According to HSE, Ga on Si's site near the interface of SiO2 on the polar faces of Al0.25Ga0.75N (6.0 Å into the amorphous SiO2 from interface 1, the metal face, (0001), of Al0.25Ga0.75N against SiO2, at a site bonded to 4 O) (remark: one site in one model; includes a wider rearrangement of the stack; this method missed its lab check; includes rebonding) has a vertical level above valence band of Al0.25Ga0.75N (charge 0 to -1) of 2.47 eV, a relaxation energy after the vertical transition (charge 0 to -1) of 1.79 eV and a mass-weighted displacement ΔQ between the charge states (0/-1) of 13.8 amu^½ Å. At the HSE level, gallium on the aluminum site near the Al2O3/Al0.25Ga0.75N(0001) interface (4.8 Å into amorphous Al2O3 from interface 1 (Ga face, (0001), of Al0.25Ga0.75N), site bonded to 4 O) (remark: one site in one model; a metastable level; this method missed its lab check; includes rebonding) shows a vertical level above valence band of Al0.25Ga0.75N (charge -2 to -1) of 1.63 eV, a relaxation energy after the vertical transition (charge -2 to -1) of 1.77 eV and a mass-weighted displacement ΔQ between the charge states (-1/-2) of 13.5 amu^½ Å.